Calculated properties

Compound, Symmetry, Case, Functional, Remark, Result
"O-precovered Ru(0001) (0.25 ML, hcp sites, 2×2)", -, "Br atom (bonded to Ti, and to 2 Ru of the surface; Br-Ti 2.86 Å, Br-surface Ru 2.61 to 2.62 Å) of intact adsorbed TiBr4, coverage 0.99 per nm²", PBEsol ΔSCF on r2SCAN+rVV10 geometries, "not checked against measurements; partly dissociated, with a bond stretched by over 18%; at best metastable, as a reacted form is lower; a bond of the surface opens", ΔBE(Br 3d5/2) vs. Br bonded to Ti in TiBr4(g) (adsorbate-free surface work function Φ added) -1.66 eV
α-cristobalite SiO2(101) with 2.4 OSiMe3 and 2.4 OH per nm², -, "C atom (in a molecule with no bond to the surface; bonded to 2 O and C) of intact adsorbed EtCOOH, coverage 0.61 per nm²", PBEsol ΔSCF on r2SCAN+rVV10 geometries, "its lab check passed, but had no case like this; one of several forms of this termination; at best metastable, as a reacted form is lower; less sure, as electrons probably drifted into a level that the hole pulls down", "C 1s core ionization energy (relative to the vacuum level of the surface with no adsorbate, calibrated using one experimental peak) 293.80 eV"
zinc-blende AlP, No. 216, "copper-for-aluminum substitution, charge -2", r2SCAN + T-matrix, not checked against measurements; the defect's scattering is probably a little low; a charged defect's resonance can depend on the cell's size, "minimum resonant phonon-scattering frequency, sharp or broad, from the phase shifts δ(ω) 3.0 THz"
TiSi2O6 (amorphous), -, "one N2 molecule, at one cell's bottleneck, in a ring of 2 Ti, 4 Si and 6 O atoms, centred 1.89 Å from the nearest atom of the undisturbed glass, closest contact N to O 2.52 Å", rev-vdW-DF2 on r2SCAN+rVV10 geometries, not checked against measurements; a learned potential made the glass, "bottleneck energy of the easiest permeation path through the glass, relative to the permeant in vacuum 1.15 eV; percolation barrier for diffusion through the glass, measured from the deepest site 1.38 eV"
otherwise uncovered (10-10) surface of GaN, -, "reaction SiH2Cl2(g) + NH2* → NH(SiH2Cl)* + HCl(g) (exchange with a surface group; the two bonds swap partners) at a surface Ga atom, a neighbouring N bears H, 1.32 nm² cell", HSE06-D3(BJ)//r2SCAN+rVV10, not checked against measurements, "adsorption energy of the reactant before it reacts (negative values mean binding) -1.29 eV; reaction energy after desorption of the gaseous product, relative to the separated reactants -0.54 eV; energy change from separated reactants to products still adsorbed on the surface -0.87 eV; ΔE_des of the gaseous product 0.33 eV"
the first transition state in the aqueous cleavage of the Si-O bond of Si(CH3)(OH)2-OSiH3 (a cluster model of a low-k organosilicate) by HF, -, "1 further explicit water, etchant at 1 mol/L, associative path; at this point: Si-F forms and 2 H transfers", ωB97M-V/SMD//B3LYP-D4, -, Wiberg bond order (WBO) of the silicon–oxygen bond to the leaving group 0.59; IAO atomic charge at the Si centre 1.82 e; intrinsic atomic orbital (IAO) charge of the departing oxygen -1.05 e; Wiberg index of the developing Si···F bond 0.32
"surface step SiIOCH(CH3)2* → CH3CH(CH3)O* + SiI* on silicon/titanium-terminated C54-TiSi2(131), cell axes a < b < c", -, -, harmonic transition-state theory on RPBE//rev-vdW-DF2, -, "200 °C forward rate constant, log10(k/s⁻¹) 9.5; 300 °C forward rate constant, log10(k/s⁻¹) 10.1; 400 °C forward rate constant, log10(k/s⁻¹) 10.5; log10 of the reverse rate constant in s⁻¹ at 300 °C, per site at unit coverages 5.2"
Cl-modified TiN(100) (1.4 Cl nm⁻² added to the bare surface), -, "recoil ejection of TiCl from the surface, kick along the outward normal to the group TiCl as a whole, which has 5 Ti-N bonds to the surface and whose Ti lies 2.35 Å below the highest atom, 0.71 nm² cell at 0 K, one trajectory after a recoil of 8.739 eV", r2SCAN molecular dynamics, -, magnetic moment summed over the atomic spheres of the TiCl at 13.2 fs 0.00 Bohr magnetons; magnetic moment summed over the atomic spheres of the TiCl at 24.17 fs 0.72 Bohr magnetons; magnetic moment summed over the atomic spheres of the TiCl at 38.94 fs 1.33 Bohr magnetons; magnetic moment summed over the atomic spheres of the TiCl at 58.43 fs 1.75 Bohr magnetons; magnetic moment summed over the atomic spheres of the TiCl at 80.88 fs 1.98 Bohr magnetons; magnetic moment summed over the atomic spheres of the TiCl at 111.76 fs 1.97 Bohr magnetons